First-principles data

Sc3Se [I-4], (110) surface, 7.8 Å film | HSE06 (remark: doubtful: the result may have an error that comes from the set-up or the analysis) | work function Φ: 2.78 eV
cubic YGa3 (111) surface [Pm-3m, #221], 7.3 Å thick film | r²SCAN | surface energy: 1.00 J m-2
hexagonal ZrRh3Ge2 [P63/mmc, #194], Ga at the Ge position, site fraction 1/12 | HISS | density of states N(E) averaged over approximately EF ± 0.4 eV: 0.226 states/eV per atom
rhombohedral Ti3Cr2C2N3 [R-3m, #166], neutral vacant N site (next to 3 Cr and 3 Ti), 40-atom supercell, referenced to the pure elements | r²SCAN | ΔEf: 2.15 eV